Simulation summary

When Pb3SSe2 (P-3m1) is calculated with PET-OMAD-S (machine-learned potential), the elastic stiffness constant C$_{44}$ is 43.34 GPa, the Poisson's ratio from the Hill-averaged bulk and shear moduli is 0.295, the longitudinal sound speed in the polycrystalline material is 3.131 km s⁻¹, the isotropic aggregate V$_{S}$ is 1.687 km s⁻¹ and the elastic-constant Debye temperature T$_{D}$ is 185.8 K.

We ran HSE06 hybrid DFT on silicon carbide (C2/m) (-3.6% [100] uniaxial strain, lateral dimensions fixed) and found that its calculated direct band gap is 1.347 eV, its strain-induced change in total energy is 21.16 meV/atom and its applied uniaxial stress (σ > 0 for tension) is -17.93 GPa. In the lab, unstrained SiC (cubic, F-43m) shows a smallest direct gap of 6.0 eV (300 K).